1. (11-20) LaYBiTe surface (R3m), film thickness 6.7 Å: r2SCAN average nearest-neighbour interatomic distance 3.089 Å, z_max − z_min of the slab's atomic positions 4.943 Å, shortest interatomic distance 2.961 Å
2. (0 0 1) wolframite InNbO4 surface, film thickness 5.1 Å: PBEsol average nearest-neighbour interatomic distance 1.896 Å, z_max − z_min of the slab's atomic positions 4.251 Å, shortest interatomic distance 1.789 Å
3. TaCrGe, (10-10) film, about 12 Å thick (on the ordered crystal's own axes), with Zr for the outermost Ta: PBEsol average nearest-neighbour interatomic distance 2.493 Å, out-of-plane distance between the outermost atoms 10.42 Å, first-neighbor distance from a substitutional site to the film's host atoms 2.670 Å
4. RhTeBr (P21/m), atomically thin sheet, 1 ML: HSE06+D3 average nearest-neighbour interatomic distance 2.549 Å, out-of-plane distance between the outermost atoms 4.940 Å, a-axis length 3.748 Å, b 5.238 Å
5. (0 0 1) MnSi2 surface (I4/mmm), film thickness 7.3 Å: PBEsol average nearest-neighbour interatomic distance 2.426 Å, z_max − z_min of the slab's atomic positions 6.249 Å, shortest interatomic distance 2.402 Å
6. Bi3InSe6 (P21/m), (010) surface, 6.2 Å film: PBEsol average nearest-neighbour interatomic distance 2.649 Å, z_max − z_min of the slab's atomic positions 7.416 Å, shortest interatomic distance 2.550 Å
7. (0 0 1) TiGa surface (I41/amd), film thickness 19.2 Å: r2SCAN average nearest-neighbour interatomic distance 2.579 Å, z_max − z_min of the slab's atomic positions 16.70 Å, shortest interatomic distance 2.480 Å
8. (1 0 0) HgZn4Te5 surface (Imm2), film thickness 8.7 Å: HSE06 average nearest-neighbour interatomic distance 2.630 Å, z_max − z_min of the slab's atomic positions 7.160 Å, shortest interatomic distance 2.601 Å
9. (1 0 0) MnCr2TeO8 surface (Cmmm), film thickness 9.5 Å: r2SCAN (remark: not the ground state) average nearest-neighbour interatomic distance 1.867 Å, z_max − z_min of the slab's atomic positions 8.641 Å, shortest interatomic distance 1.759 Å
10. (0 0 1) YNiIn2 surface (Cmcm), film thickness 10.9 Å: r2SCAN average nearest-neighbour interatomic distance 2.733 Å, z_max − z_min of the slab's atomic positions 10.17 Å, shortest interatomic distance 2.623 Å
11. (1 1 1) L12 AgCu3 surface (Pm-3m), film thickness 6.4 Å: r2SCAN average nearest-neighbour interatomic distance 2.572 Å, z_max − z_min of the slab's atomic positions 4.469 Å, shortest interatomic distance 2.548 Å
12. (11-20) SrMgAu2Zn2 surface (P-3m1), film thickness 6.7 Å: r2SCAN average nearest-neighbour interatomic distance 2.725 Å, z_max − z_min of the slab's atomic positions 4.553 Å, shortest interatomic distance 2.523 Å
13. (1 0 0) CaRh2Ge2 surface (P4/nmm), film thickness 6.3 Å: r2SCAN average nearest-neighbour interatomic distance 2.559 Å, z_max − z_min of the slab's atomic positions 4.281 Å, shortest interatomic distance 2.392 Å
14. (1 0 0) HfGaAl surface (P4/nmm), film thickness 3.8 Å: r2SCAN average nearest-neighbour interatomic distance 2.661 Å, z_max − z_min of the slab's atomic positions 2.324 Å, shortest interatomic distance 2.618 Å
15. (0 0 1) K2TeSe3 surface (P21/c), film thickness 6.3 Å: HSE06 average nearest-neighbour interatomic distance 2.750 Å, z_max − z_min of the slab's atomic positions 5.224 Å, shortest interatomic distance 2.462 Å
16. InGa3AsSb3 (R3m), (11-20) surface, 8.6 Å film: r2SCAN average nearest-neighbour interatomic distance 2.591 Å, z_max − z_min of the slab's atomic positions 7.733 Å, shortest interatomic distance 2.421 Å